DFT results

LDA (VWN) predicts that VSnS2Se2 (P3m1) ((0001) in-plane biaxial strain of +1.6%) has a net magnetic moment μ of 0.18 μB per atom.

PET-MAD-S 1.6 (machine-learned potential) gives Cu3F2Br4 (I4/mmm) an elastic modulus C44 of 10.34 GPa.

HSE06@PBE predicts that ordered In0.5Ga0.5S0.5Te0.5 (Pm) ((001) in-plane biaxial strain of +2.4%) has a calculated min. direct gap of 1.405 eV.

PBEsol predicts that CoCu (Pm-3m) has a density of states within about 0.2 eV of the Fermi energy of 0.848 states/eV per atom, a ⟨v_F⟩ of 3.171 10⁵ m/s, an electron spin polarization in an energy window around E_F of -71.95 %, an elastic modulus C11 of 195.1 GPa, an elastic modulus C12 of 197.7 GPa and an elastic modulus C44 of 167.9 GPa.